DFT results

According to r2SCAN+rVV10, a loss peak (mostly the O-H stretch of hydrogen-bonded OH bonded to Ge) in the infrared difference spectrum (after less before, reacting groups only, field normal to the surface, 20 cm-1 line width) of the step Ge-O-H* + Hf(NMe2)4 → Ge-O-Hf(NMe2)3* + HNMe2 (earlier: GeCl4 binds at O-H and loses Cl as HCl, then H2O replaces the grafted group's Cl with OH, releasing HCl (three times)) on OH-terminated α-cristobalite SiO2(101) with 4.9 single Si-OH groups per nm² (1.6 nm² surface cell) (remark: such values missed their lab check in r2SCAN+rVV10; the product may have lower forms) has a harmonic wavenumber of 3515 cm-1.